Simulation summary

Task: estimate the LC-ωPBE-D3(BJ)/SMD//B3LYP-D4 result for H3PO4-induced splitting of Zr(OH)F2-OZr(OH)3 (ZrO2 model cluster) at its Zr–O bond under aqueous conditions (plus 3 explicit H2O, etchant conc. 1 M, route beginning with attachment of the incoming group to the metal) (remark: this method missed its lab check; the change with temperature is unreliable; the metal has fewer neighbors than in many solids, so may react far more easily than its film; the metal may hold too few waters; ωB97M-V's barriers on metals are below measured ones; forms with a further bridge, which can be much lower, were left out).
Answer: log10 of the pseudo-first-order Eyring rate constant per bond in s⁻¹ at 80 °C and 1 mol/L etchant 5.4 and log10 of the pseudo-first-order Eyring rate constant per bond in s⁻¹ at 160 °C and 1 mol/L etchant 6.7